crystal, space group, theory, formation enthalpy [eV per atom]
trigonal NaIn7Sb7, P3m1, r2SCAN+rVV10, -0.23